Calculated properties

Formula & Space group & Case & Theory & Result \\
\hline
NbGeO$_{4}$ & Cmmm, #65 & periodic 1/1 multilayer & PBEsol+DMFT & largest long-lived d-shell local moment in the paramagnetic state 0.174 μB; max. instantaneous d moment 1.437 μB; mass enhancement m*/m 1.174 \\
Ti$_{2}$Cu$_{3}$Ag$_{3}$ & P2$_{1}$/m, #11 & periodic 2/2 multilayer & r2SCAN & average DOS within approximately ±0.4 eV of the Fermi level 0.649 states/eV per atom \\